First-principles data

| compound | symmetry | system | observed | method | remark | surface energy [J/m2] |
|---|---|---|---|---|---|---|
| rock-salt hafnium mononitride(001) slab | Fm-3m | 20.4 Å film | - | DFT (PBE) | - | 1.44 |
| orthorhombic Ta2VC3(001) slab | Immm | 13.8 Å film | - | DFT (PBE) | doubtful: it includes the strain energy of another functional's geometry | 3.57 |
| gamma′-TiCo3(111) slab | - | 4.1 Å film | - | DFT (PBE) | doubtful: it includes the strain energy of another functional's geometry | 2.26 |
| monoclinic molybdenum diphosphide(100) slab | C2/m | 11.2 Å film | - | DFT (LDA) | doubtful: it includes the strain energy of another functional's geometry | 1.91 |
| cubic titanium dihydride(111) slab | - | 10.2 Å film | - | DFT (r2SCAN) | doubtful: it includes the strain energy of another functional's geometry | 1.37 |
| hexagonal barium disilicide(11-20) slab | P6/mmm | 4.1 Å film | - | DFT (LDA) | doubtful: it includes the strain energy of another functional's geometry | 0.74 |
| trigonal AgCuAl3(11-20) slab | P3m1 | 8.4 Å film | - | DFT (PBEsol) | - | 0.98 |
| ε-iron(10-11) slab | - | 7.5 Å film | Fe (Im-3m): mean surface energy 1.95 J/m² (in ultra high vacuum or helium) | MEAM (force field) | - | 2.27 |